compound, symmetry, system, method, vacuum work function [eV]
TiNb2Si2, P4/mbm, "(101) surface, 9.2 Å film", DFT-LDA, 4.08
Hf2AlC MAX phase(10-10), -, film 14.0 angstroms in thickness, r2SCAN+D3(BJ), 3.87
Y3Cu2Zn4, -, "(001)-oriented slab, ≈8-Å-thick layer with the outermost Y substituted by Sc, indices in the ordered crystal's lattice basis", vdW-DF-cx, 2.92
ZrSb, Cmcm, "(010) surface, 5.2 Å film", r2SCAN meta-GGA, 4.56